Simulation summary

Crystal  Space group  Theory  Formation energy [eV/atom]
In3GaTeSeS2  Pm  DFT (PBEsol)  -0.42